* intermetallic Zr$_6$ZnSn (space group Pm$\bar{3}$): DFT (r2SCAN) atomic volume 21.6 Å3/atom
* K$_6$Mn$_3$Br$_{14}$ (potassium manganese bromide) (space group P3): r2SCAN+rVV10 atomic volume 33.0 Å3/atom